Computed values

Formula & Symmetry & System & Method & Remark & Surface formation energy [J/m²] \\
\hline
orthorhombic RbNa$_{2}$AuO$_{2}$ (100) surface & Pnnm, #58 & 11.2 Å slab & r2SCAN & - & 0.63 \\
tetragonal Cs$_{2}$SCl$_{4}$Br$_{2}$ (101) surface & I4/mmm, #139 & 11.9 Å slab & PBEsol & - & 0.08 \\
tetragonal MgTiZn (100) surface & P4/nmm, #129 & 7.9 Å slab & PBEsol & - & 1.44 \\
trigonal WAlN$_{2}$ (11$\bar{2}$0) surface & P3m1, #156 & 4.5 Å slab & MS-PBEl & doubtful: it includes the strain energy of another functional's geometry & 1.68 \\
monoclinic Pb$_{2}$O$_{3}$ (001) surface & P2$_{1}$/c, #14 & 10.8 Å slab & HSE06 & - & 0.62 \\
monoclinic Rb$_{2}$SrSn$_{2}$Se$_{4}$ (010) surface & C2/m, #12 & 8.4 Å slab & PBEsol & - & 0.33 \\
Sr5MgIn4 & P4/mmm & (110) surface, 8.6 Å film & r2SCAN & - & 0.60 \\
Cs3IrF6 & C2/m & (010) surface, 9.6 Å film & PBEsol & - & 0.30 \\
monoclinic Zr$_{2}$Ti$_{2}$N$_{3}$ (110) surface & C2/m, #12 & 9.0 Å slab & r2SCAN & - & 2.56 \\
cubic HfRhCuAl (110) surface & F$\bar{4}$3m, #216 & 4.4 Å slab & MACE-MPA-0 (machine-learned potential) & - & 1.48 \\
tetragonal AuAg$_{2}$In (100) surface & I$\bar{4}$m2, #119 & 6.3 Å slab & r2SCAN & - & 0.88 \\
cubic MgHfNiZn (110) surface & F$\bar{4}$3m, #216 & 6.7 Å slab & r2SCAN & - & 1.63 \\